Crystal; Space group; System; Method; Result
Pt2HgS3; P-3m1; on the lattice of Pt2HgSe3; r²SCAN; computed band gap 0.00 eV
ordered RbCl0.6Br0.4; Immm; -; PBEsol; volume 36.9 Å³/atom